Simulation summary

1. hcp Al [P6$_{3}$/mmc], (10$\bar{1}$0) facet, film thickness 9.9 Å: MS2 (remark: doubtful: it includes the strain energy of another functional's geometry) surface energy γ 1.0 J m⁻²; vs observed: Al (phase not stated): mean surface energy 1.08 J/m² (at melting point)
2. cubic YTh$_{3}$ [Pm$\bar{3}$m], (111) facet, film thickness 8.6 Å: DFT (PBEsol) surface energy γ 1.2 J m⁻²
3. monoclinic YAl$_{3}$N$_{4}$ [C2/m], (100) facet, film thickness 4.9 Å: DFT (PBEsol) (remark: doubtful: it includes the strain energy of another functional's geometry) surface energy γ 2.4 J m⁻²
4. tetragonal CaBeZnGe$_{2}$ [P4/nmm], (100) facet, film thickness 8.1 Å: DFT-LDA surface energy γ 1.1 J m⁻²
5. rutile RuO$_{2}$, (100) facet, film thickness 8.9 Å: DFT (PBEsol) surface energy γ 1.7 J m⁻²
6. beta-Pt$_{2}$Si, (10$\bar{1}$0) facet, film thickness 11.2 Å: r2SCAN meta-GGA surface energy γ 1.6 J m⁻²
7. monoclinic TlBS$_{3}$ [P2$_{1}$/c], (010) facet, film thickness 11.8 Å: DFT (PBEsol) surface energy γ 0.1 J m⁻²
8. hexagonal Lu [P6$_{3}$/mmc], (0001) facet, film thickness 16.4 Å: WC (remark: doubtful: it includes the strain energy of another functional's geometry) surface energy γ 1.3 J m⁻²
9. rhombohedral ordered Sc$_{0.5}$Ga$_{0.5}$N [R$\bar{3}$m], (10$\bar{1}$0) facet, film thickness 4.5 Å: PET-OMat-S (machine-learned potential) surface energy γ 1.9 J m⁻²
10. rhombohedral MgS$_{2}$ [R$\bar{3}$m], (11$\bar{2}$0) facet, film thickness 3.9 Å: vdW-DF-cx (remark: doubtful: it includes the strain energy of another functional's geometry) surface energy γ 0.7 J m⁻²
11. Hf2Ti2CN [Cmmm], (010) surface, 3.8 Å film: rev-vdW-DF2 (remark: doubtful: it includes the strain energy of another functional's geometry) surface energy γ 2.7 J m⁻²
12. tetragonal TaNiAl$_{2}$ [I$\bar{4}$m2], (100) facet, film thickness 3.7 Å: DFT-LDA surface energy γ 2.0 J m⁻²
13. orthorhombic Ta$_{3}$WMo$_{2}$ [Amm2], (010) facet, film thickness 9.6 Å: EAM (force field) surface energy γ 2.5 J m⁻²
14. rhombohedral GaAl$_{4}$P$_{4}$As [R3m], (11$\bar{2}$0) facet, film thickness 3.9 Å: SCAN (remark: doubtful: it includes the strain energy of another functional's geometry) surface energy γ 0.8 J m⁻²
15. D0c Pt$_{3}$Al, (101) facet, film thickness 6.7 Å: EAM (force field) (remark: doubtful) surface energy γ 1.9 J m⁻²
16. rock-salt ZrN, (110) facet, film thickness 4.8 Å: DFT (PBE) (remark: doubtful: it includes the strain energy of another functional's geometry) surface energy γ 2.7 J m⁻²